r2SCAN molecular dynamics predicts that the recoil ejection of RuCl from the surface of clean Ru(0001) + 7.9 Cl/nm² (kick along the outward normal to the group fragment of 1 Ru and 1 Cl as a whole with ligands that it shared with its neighbours, which has 9 Ru-Ru, 2 Ru-Cl and 2 Cl-Ru bonds to the surface and whose Ru lies 2.09 Å below the highest atom, 0.76 nm² cell at 0 K, one trajectory after a recoil of 10.08 eV) has a force pulling the fragment of 1 Ru and 1 Cl back (at 129.54 fs) of 1.26 eV/Å, a force pulling the fragment of 1 Ru and 1 Cl back (at 154.46 fs) of 1.07 eV/Å, a force pulling the fragment of 1 Ru and 1 Cl back (at 183.98 fs) of 1.07 eV/Å, a force pulling the fragment of 1 Ru and 1 Cl back (at 218.86 fs) of 0.99 eV/Å and a force pulling the fragment of 1 Ru and 1 Cl back (at 263.52 fs) of 0.38 eV/Å.